First-principles data

Crystal & Space group & System & Functional & Result \\
\hline
BaRhF$_{5}$ & No. 15 & - & a learned potential, harmonic, on a structure that the potential relaxed and DFT didn't & wavenumber of the lowest-lying q = 0 optical phonon computed with an ML potential (negative for an unstable mode) -16 cm⁻¹; highest Γ-point phonon frequency without LO-TO splitting (machine-learning potential) 604 cm⁻¹; lowest cell-doubling zone-boundary phonon frequency (MLIP, imaginary modes shown as negative) -19 cm⁻¹; most negative phonon frequency (MLIP, 0 if no imaginary modes) -29 cm⁻¹; highest phonon frequency from a machine-learned interatomic potential 645 cm⁻¹ \\
WP$_{2}$O$_{7}$ & No. 205 & - & a learned potential, harmonic, on a structure that the potential relaxed and DFT didn't & wavenumber of the lowest-lying q = 0 optical phonon computed with an ML potential (negative for an unstable mode) -116 cm⁻¹; highest Γ-point phonon frequency without LO-TO splitting (machine-learning potential) 1233 cm⁻¹; lowest cell-doubling zone-boundary phonon frequency (MLIP, imaginary modes shown as negative) -122 cm⁻¹; most negative phonon frequency (MLIP, 0 if no imaginary modes) -122 cm⁻¹; highest phonon frequency from a machine-learned interatomic potential 1233 cm⁻¹ \\
HfSnO$_{3}$ & No. 55 & - & a learned potential, harmonic, on a structure that the potential relaxed and DFT didn't & wavenumber of the lowest-lying q = 0 optical phonon computed with an ML potential (negative for an unstable mode) 45 cm⁻¹; highest Γ-point phonon frequency without LO-TO splitting (machine-learning potential) 806 cm⁻¹; lowest cell-doubling zone-boundary phonon frequency (MLIP, imaginary modes shown as negative) 34 cm⁻¹; most negative phonon frequency (MLIP, 0 if no imaginary modes) 0 cm⁻¹; highest phonon frequency from a machine-learned interatomic potential 812 cm⁻¹; first moment of the normalised phonon DOS from a machine-learned potential 292 cm⁻¹ \\
Si2BP & I-42d & - & a learned potential, harmonic, on a structure that the potential relaxed and DFT didn't & wavenumber of the lowest-lying q = 0 optical phonon computed with an ML potential (negative for an unstable mode) 211 cm⁻¹; highest Γ-point phonon frequency without LO-TO splitting (machine-learning potential) 784 cm⁻¹; lowest cell-doubling zone-boundary phonon frequency (MLIP, imaginary modes shown as negative) 160 cm⁻¹; most negative phonon frequency (MLIP, 0 if no imaginary modes) 0 cm⁻¹; highest phonon frequency from a machine-learned interatomic potential 809 cm⁻¹; first moment of the normalised phonon DOS from a machine-learned potential 435 cm⁻¹ \\
RbNb(PO4)2 & C2/m & element: Rb & a learned potential, harmonic, on a structure that the potential relaxed and DFT didn't & wavenumber of the lowest-lying q = 0 optical phonon computed with an ML potential (negative for an unstable mode) 48 cm⁻¹; highest Γ-point phonon frequency without LO-TO splitting (machine-learning potential) 1310 cm⁻¹; lowest cell-doubling zone-boundary phonon frequency (MLIP, imaginary modes shown as negative) -25 cm⁻¹; most negative phonon frequency (MLIP, 0 if no imaginary modes) -25 cm⁻¹; highest phonon frequency from a machine-learned interatomic potential 1311 cm⁻¹ \\
Bi$_{3}$InO$_{6}$ & No. 148 & - & a learned potential, harmonic, on a structure that the potential relaxed and DFT didn't & wavenumber of the lowest-lying q = 0 optical phonon computed with an ML potential (negative for an unstable mode) 48 cm⁻¹; highest Γ-point phonon frequency without LO-TO splitting (machine-learning potential) 638 cm⁻¹; lowest cell-doubling zone-boundary phonon frequency (MLIP, imaginary modes shown as negative) -10 cm⁻¹; highest phonon frequency from a machine-learned interatomic potential 660 cm⁻¹ \\
BiTa$_{63}$N$_{64}$ & No. 225 & - & a learned potential, harmonic, on a structure that the potential relaxed and DFT didn't & wavenumber of the lowest-lying q = 0 optical phonon computed with an ML potential (negative for an unstable mode) -162 cm⁻¹; highest Γ-point phonon frequency without LO-TO splitting (machine-learning potential) 653 cm⁻¹; most negative phonon frequency (MLIP, 0 if no imaginary modes) -162 cm⁻¹; highest phonon frequency from a machine-learned interatomic potential 653 cm⁻¹ \\
LuBiO$_{3}$ & No. 161 & - & a learned potential, harmonic, on a structure that the potential relaxed and DFT didn't & wavenumber of the lowest-lying q = 0 optical phonon computed with an ML potential (negative for an unstable mode) 73 cm⁻¹; highest Γ-point phonon frequency without LO-TO splitting (machine-learning potential) 654 cm⁻¹; lowest cell-doubling zone-boundary phonon frequency (MLIP, imaginary modes shown as negative) 44 cm⁻¹; most negative phonon frequency (MLIP, 0 if no imaginary modes) 0 cm⁻¹; highest phonon frequency from a machine-learned interatomic potential 654 cm⁻¹; first moment of the normalised phonon DOS from a machine-learned potential 281 cm⁻¹ \\
Cu$_{2}$GeTeS$_{2}$ & No. 44 & - & a learned potential, harmonic, on a structure that the potential relaxed and DFT didn't & wavenumber of the lowest-lying q = 0 optical phonon computed with an ML potential (negative for an unstable mode) 63 cm⁻¹; highest Γ-point phonon frequency without LO-TO splitting (machine-learning potential) 406 cm⁻¹; lowest cell-doubling zone-boundary phonon frequency (MLIP, imaginary modes shown as negative) 40 cm⁻¹; most negative phonon frequency (MLIP, 0 if no imaginary modes) 0 cm⁻¹; highest phonon frequency from a machine-learned interatomic potential 424 cm⁻¹; first moment of the normalised phonon DOS from a machine-learned potential 184 cm⁻¹ \\